r2SCAN meta-GGA run on BST50 (BaSrTi₂O₆) in P4mm (remark: doubtful) finished: hole mass (harmonic mean over directions) = 1.203 m_e
HSE06 hybrid DFT run on mercury magnesium zinc selenide (Hg₂MgZnSe₄) in I4̄ finished: hole mass (harmonic mean over directions) = 0.334 m_e, energy of mixing from HgZnSe2 and HgMgSe2 in the I-42d structure = 1.747 meV/atom